In experiments on CdSe (hexagonal, P63mc), the band gap is 1.7 eV. With r2SCAN meta-GGA, we obtain for CdSe in #223 a r2SCAN gap without the coupling of 1.23 eV.
With r2SCAN meta-GGA, we obtain for VCdO3F in #11 a field gradient Vzz (Cd) of 4.92 ×10²¹ V/m², a field gradient's asymmetry (Cd) of 0.03, a field gradient Vzz (V) of 4.11 ×10²¹ V/m², a field gradient's asymmetry (V) of 0.51, a quadrupole coupling size (V) of 5.17 MHz and a highest NQR line (V) of 1.08 MHz.
Calculations on K2Al2Si3O10 in Fdd2 with HSE06 hybrid DFT yield a calculated band gap of 6.54 eV.
With r2SCAN+rVV10, we obtain for FrCoS2 in Immm a formation energy of -0.83 eV/atom.
Calculations on ZrW2O8 in P-3m1 with r2SCAN+rVV10 shifted to the HSE06 gap yield an onset of direct absorption at 1 per μm of 5.13 eV, a calculated onset above band gap of 0.09 eV, an onset of direct absorption at 10 per μm of 5.52 eV, a direct absorption at 589 nm of 0.00 per μm and an efficiency of an ideal solar cell 0.5 μm thick by direct absorption of 0.0 %.
Calculations on K2CsTeCl in #63 with r2SCAN+rVV10 yield an electron density of states mass of 0.36 m_e, an effective density of conduction states at 300 K of 5.5e+18 per cm³, a distance to the next conduction band of 1.14 eV, a hole mass of 1.7 m_e, a hole density of states mass of 5.2 m_e and an effective density of valence states at 300 K of 2.9e+20 per cm³.
Calculations on Ga2KCsH8 in #148 with r2SCAN meta-GGA yield a r2SCAN gap without the coupling of 5.29 eV.
With r2SCAN meta-GGA, we obtain for Sn3NiZr5 in #193 a shear modulus of 64.3 GPa, a Young's modulus of 163 GPa, a Poisson ratio of 0.27, a density of 7.64 g/cm³, a hydrostatic bulk modulus of 117 GPa and a universal anisotropy index of 0.03.
Calculations on CuDySi in #194 with r2SCAN meta-GGA yield a resistivity times mean free path along worst axis of 46.2 ×10⁻¹⁶ Ω m².
With r2SCAN meta-GGA, we obtain for NiSi2P3 in #44 a bulk modulus of 116 GPa.
Calculations on NiVB2O6 in #2 with r2SCAN+U yield a mean Bader basin volume (Ni) of 8.7 Å³, a mean Bader basin volume (V) of 6.8 Å³, a mean Bader basin volume (B) of 1.4 Å³ and a mean Bader basin volume (O) of 11.5 Å³.
With r2SCAN meta-GGA, we obtain for SrMnRuGe2 in I-4m2 a nearest neighbours (Mn–Ge) of 2.48 Å, a nearest neighbours (Ru–Ge) of 2.48 Å and a nearest neighbours (Sr–Ge) of 3.26 Å.
Calculations on Sr2AsO4Br in #57 with r2SCAN meta-GGA yield an energy above hull of 0.0 meV/atom, a cohesive energy of 4.94 eV/atom and a density of 4.60 g/cm³.
With r2SCAN meta-GGA, we obtain for ZnAg3Mg6 in #11 a nearest neighbours (Mg–Ag) of 2.78 Å, a nearest neighbours (Mg–Zn) of 2.78 Å and a nearest neighbours (Mg–Mg) of 2.93 Å.
With r2SCAN meta-GGA, we obtain for La3PdAl3Ge2 in P-62m a field gradient Vzz (La) of 4.01 ×10²¹ V/m², a field gradient's asymmetry (La) of 0.45, a quadrupole coupling size (La) of 20.0 MHz, a highest NQR line (La) of 4.19 MHz, a field gradient Vzz (Pd) of -0.43 ×10²¹ V/m² and a field gradient's asymmetry (Pd) of 0.00.
With r2SCAN meta-GGA, we obtain for Au5Ag7 in #12 a formation energy of -0.04 eV/atom.